With GGA-PBEsol, we obtain for a Bi-on-Ti substitution (Bi_Ti) in Ba2SnTiO6 (Fm-3m) (1 in 4) a calculated HOMO-LUMO energy gap ΔE_HL of 0.000 eV.